Formula & Symmetry & Method & Hole mass in the lightest direction [mₑ] & Hole mass in the heaviest direction [mₑ] & Density-of-states mass of the holes [mₑ] & Holes' distance to the next band at their edge [eV] & Holes' least distance to the next band, among the states near their edge [eV] & Distance from the holes' edge to the other spin's [eV] \\
\hline
Sn$_2$Dy$_2$O$_7$ & No. 227 & r²SCAN & 1.85 & 1.85 & 4.45 & 0.00 & 0.00 & 0.00 \\